Computed values

- amorphous InGaZnO4 with 6.9 OH groups/nm², surface O atom (bonded to H and In, and to Al of the adsorbate; donating an H bond to O; 0.1 Å above the adsorbate-free surface's top heavy atom) beside the adsorbed product of the step O-AlCl2* + H2O → O-AlCl(OH)* + HCl (earlier: AlCl3 monomer binds at O-H and loses Cl as HCl), surface coverage 0.86 nm⁻²: PBEsol ΔSCF on r²SCAN+rVV10 geometries (remark: its lab check passed, but had no case like this; one small patch, and a learned potential made the glass; the surface is metastable, as it has a lower form; the product may have lower forms) BE(O 1s) relative to E_vac of the surface prior to adsorption (single-line experimental calibration) 536.39 eV, O 1s binding energy shift relative to the substrate peak 1.75 eV
- decomposition of surface-bound MoHOCl3 to surface-bound MoOCl3 and hydrogen adatom on Mo(110): r²SCAN+rVV10//rev-vdW-DF2 (remark: this method puts whole depositions too far uphill) energy change of the surface reaction, each species adsorbed on its own -0.61 eV
- bare monoclinic HfO2(-111), surface Hf atom (bonded to 6 O, and to 2 F of the adsorbate; 1.3 Å below the adsorbate-free surface's top heavy atom) beside the adsorbed product of the step MoF6 → MoF5* + F*, coverage 0.76 per nm²: r²SCAN ΔSCF on r²SCAN+rVV10 geometries (remark: its lab check passed, but had no case like this; the product may have lower forms; less sure for a transition metal in a compound) Hf 4f7/2 binding energy shift relative to the substrate peak 0.28 eV, ΔBE_initial(Hf 4f7/2) vs. substrate peak 0.15 eV, final-state component of the Hf 4f7/2 CLS (referenced to the substrate line) 0.13 eV
- dissociative ionization of gaseous TiCl3(O2CH) by electron impact to give TiCl3, rearranged O2CH⁺ and 2 outgoing electrons: PBE0-D3(BJ)//ωB97X-D3(BJ) (remark: not checked against measurements) thermodynamic energy threshold E_thr at 0 K 11.45 eV
- α-cristobalite SiO2(101) with 4.9 NH2 per nm², band of the symmetric N-H stretch of weakly hydrogen-bonded NH2 bonded to Si (the higher in wavenumber of 2 such; 2 modes per cell) at the reacting site before the step N-H* + Hf(NEtMe)4 → N-Hf(NEtMe)3* + HNEtMe, 1.6 nm² cell: r²SCAN+rVV10 (remark: one of several forms of this termination) ⟨d⟩ of the stretching bonds 1.015 angstrom, axial component of the bond's Cartesian interatomic force constant 40.7 eV/Å², HB length (H...N) 2.47 angstrom
- monoclinic gallium oxide, iron substitutional on gallium (Fe_Ga), charge 0, spin 5/2, on the Ga site with 6 O at a mean 2.00 Å, about Cs symmetry, nucleus: O with 2 Ga at 1.83 to 1.95 Å and 1 Fe at 1.96 Å, 1.96 Å from the atom with the most spin, mean of 2 alike: HSE06 ¹⁷O HFC principal value A_ii (lowest in magnitude) -9.45 MHz, principal component of A(¹⁷O) with the second-largest magnitude -12.1 MHz, largest-magnitude principal value of the ¹⁷O hyperfine tensor -18.4 MHz, core-polarisation term of the isotropic ¹⁷O HFCC 3.57 MHz
- isolated neutral Be–Cs diatomic system, lowest-lying state found, measured from the free-atom dissociation limit: scalar-relativistic PBE0 (remark: not checked against measurements) pair interaction energy at an interatomic distance of 2.6 Å 0.470 eV, pair interaction energy at an interatomic distance of 2.8 Å 0.195 eV, pair interaction energy at an interatomic distance of 3 Å 0.050 eV, pair interaction energy at an interatomic distance of 3.25 Å -0.175 eV
- bare W(110), reaction Ru(EtCp)(NC4H4) → Ru(EtCp)* + NC4H4* (Ru(EtCp)(NC4H4) = (ethylcyclopentadienyl)(pyrrolyl)ruthenium), 1.13 nm² cell: r²SCAN+rVV10 (remark: not checked against measurements) reaction energy from the separated reactants to the adsorbed products, with the surface annealed -5.14 eV